Compound & Space group & Method & Result \\
\hline
C$_{20}$H$_{18}$FeO & P2$_{1}$, #4 & r²SCAN+rVV10 & minimum hydrogen–carbon bond distance d$_{min}$ 1.07 Å; shortest C–C bond length 1.20 Å; minimum carbon–oxygen bond distance d$_{min}$ 1.43 Å; minimum iron–carbon bond distance d$_{min}$ 2.02 Å \\
Y(TeO$_{3}$)F & P2$_{1}$/m, #11 & r²SCAN & minimum tellurium–oxygen bond distance d$_{min}$ 1.84 Å; minimum yttrium–fluorine bond distance d$_{min}$ 2.20 Å \\
Sr8P5I & I-4 & r²SCAN+rVV10 & minimum strontium–phosphorus bond distance d$_{min}$ 2.99 Å; minimum strontium–iodine bond distance d$_{min}$ 3.30 Å \\
Ca5YPt6 & Cmmm & r²SCAN & minimum yttrium–platinum bond distance d$_{min}$ 2.93 Å; minimum calcium–platinum bond distance d$_{min}$ 2.95 Å \\
Cs6PbSe4 & P63mc & r²SCAN+rVV10 & minimum lead–selenium bond distance d$_{min}$ 2.86 Å; minimum cesium–selenium bond distance d$_{min}$ 3.53 Å \\
InGaS$_{2}$ & C2/c, #15 & r²SCAN+rVV10 & minimum gallium–sulfur bond distance d$_{min}$ 2.28 Å; minimum indium–sulfur bond distance d$_{min}$ 2.95 Å \\
AuInGa$_{2}$ & P2$_{1}$/m, #11 & r²SCAN & minimum gold–gallium bond distance d$_{min}$ 2.65 Å; minimum gold–indium bond distance d$_{min}$ 2.80 Å \\
La3Pt4Sn4 & Immm & r²SCAN & minimum platinum–tin bond distance d$_{min}$ 2.62 Å; minimum lanthanum–platinum bond distance d$_{min}$ 3.33 Å \\